Calculated properties

Crystal; Space group; System; Theory; Remark; Result
CaF2; #225; -; SCAN; -; direction-averaged hole mass mh (harmonic mean) 1.975 mₑ
YInF6; #123; (110) biaxial strain, ε = +0.75%; PBEsol; doubtful; direction-averaged hole mass mh (harmonic mean) 3.387 mₑ
ordered ScGa0.5Al0.5O3; #146; at 10 GPa; SCAN; doubtful; direction-averaged hole mass mh (harmonic mean) 1.138 mₑ
ordered ZnGe0.5Si0.5N2; #7; under uniaxial strain of -1.5% in the [001] direction, other dimensions fixed; LDA; -; direction-averaged hole mass mh (harmonic mean) 1.080 mₑ
Ca3P2; P-3m1; +1% uniaxial strain along [11-20]; PBEsol; -; "direction-averaged hole mass mh (harmonic mean) 0.389 mₑ; strain energy 0.199 meV atom⁻¹; σ_uniaxial (tensile > 0) 0.213 GPa"
AuInCl4; #12; -; LDA; doubtful; direction-averaged hole mass mh (harmonic mean) 3.500 mₑ
willemite-II Si3N4; #220; (110) biaxial strain, ε = -4.5%; PBE+D3(BJ); doubtful; direction-averaged hole mass mh (harmonic mean) 1.215 mₑ
ordered Si0.3Ge0.7; #8; -; optB88-vdW; -; direction-averaged hole mass mh (harmonic mean) 0.061 mₑ